Calculated properties

MoFe2P12 (Pbcn, no. 60), P vacancy (VP), Wyckoff 8d, x = 0.17, y = 0.02, z = 0.8, optimal growth conditions for forming this defect | r2SCAN with HSE06 band edges (remark: further charges may be stable) | defect formation energy at the valence band maximum (q = 0): 2.78 eV | defect formation energy at the valence band maximum (q = -1): 3.41 eV | defect formation energy at the valence band maximum (q = -2): 4.12 eV | defect formation energy at the valence band maximum (q = -3): 5.31 eV